1. Pt1 Zn4 (Im-3m, No. 229): DFT (r2SCAN) Fermi-level density of states g(E_F) in the presence of SOC 0.11 per eV per atom, E_coh with spin-orbit coupling 2.50 eV per atom